Q: What does r2SCAN on HSE06 geometries give for C substituting for N adjacent to Mg substituting for Al in AlN (charge -1, spin 1/2, about C3v symmetry, nucleus: Al with 3 N at 1.89 to 1.92 Å and 1 C at 1.91 Å, 1.91 Å from the atom with the most spin, mean of 3 alike)?
A: The quadrupole coupling constant CQ(²⁷Al) is -7.15 MHz and the spin-up minus spin-down electron count in the atom's Voronoi cell is 0.006 electrons.

Task: estimate the r2SCAN on HSE06 geometries result for C substituting for O adjacent to Zr substituting for Al in corundum (Al2O3) (charge 0, spin 1/2, about C1 symmetry, nucleus: Al with 5 O at 1.83 to 2.07 Å and 1 C at 1.94 Å, 1.94 Å from the atom with the most spin).
Answer: quadrupole coupling constant CQ(²⁷Al) -11.6 MHz and spin-up minus spin-down electron count in the atom's Voronoi cell 0.005 electrons